Calculated properties

Os6GaB3 (P63/mmc)
functional: r²SCAN
mass per unit volume: 17.43 g cm⁻³
formation energy ΔEcp relative to the most competing phases: 63 meV per atom
cohesive energy per atom: 7.15 eV/atom
DOS(EF): 0.30 per eV per atom

YbGe2 (P6/mmm)
functional: r²SCAN
mass per unit volume: 8.18 g cm⁻³
cohesive energy per atom: 3.74 eV/atom
DOS(EF): 0.55 per eV per atom

Mn3S14 (P-1)
functional: GGA-PBE
mass per unit volume: 2.10 g cm⁻³
formation energy ΔEcp relative to the most competing phases: 28 meV per atom
cohesive energy per atom: 3.49 eV/atom
DOS(EF): 0.05 per eV per atom

half-Heusler RhSnTa
functional: r²SCAN
mass per unit volume: 11.47 g cm⁻³
formation energy ΔEcp relative to the most competing phases: -109 meV per atom
cohesive energy per atom: 6.03 eV/atom

Si3Ta4V (I4/mcm)
functional: GGA-PBE
mass per unit volume: 11.56 g cm⁻³
formation energy ΔEcp relative to the most competing phases: -27 meV per atom
cohesive energy per atom: 7.09 eV/atom
DOS(EF): 0.43 per eV per atom

CdCl2-type nickel(II) iodide
functional: r2SCAN+rVV10
mass per unit volume: 5.92 g cm⁻³
formation energy ΔEcp relative to the most competing phases: -180 meV per atom
cohesive energy per atom: 2.94 eV/atom
experiment: density = 5.834 g/cm³ (hexagonal), cohesive energy = 2.48 eV per atom (heats of formation)

BNbRu3 (Pm-3m)
functional: r²SCAN
mass per unit volume: 10.19 g cm⁻³
formation energy ΔEcp relative to the most competing phases: 98 meV per atom
cohesive energy per atom: 6.60 eV/atom
DOS(EF): 0.28 per eV per atom

KO4RuSr (P4/nmm)
functional: r²SCAN
mass per unit volume: 4.93 g cm⁻³
formation energy ΔEcp relative to the most competing phases: -30 meV per atom
cohesive energy per atom: 4.84 eV/atom